Compound & Symmetry & Case & Functional & Result \\
\hline
La$_{2}$AgIn$_{3}$ & No. 156 & neutral In-on-Ag antisite (InAg), 36-atom cell & r²SCAN & average outward movement of the atoms coordinating the defect site 0.060 Å; maximum host-atom displacement Δr$_{max}$ 0.093 Å \\
LaPdIn$_{4}$ & No. 11 & Cd substituting for In (CdIn) (6-fold site), 1 in 16 & HSE06 & substitution energy 0.08 eV \\
HfCu$_{4}$Zn$_{4}$ & No. 139 & - & N12 & near-Fermi-level density of states (DOS, window half-width ≈ 0.2 eV) 0.320 states/eV per atom \\
Hf2VC3 & I4/mmm & - & HSE12s & calculated bandgap 0.00 eV \\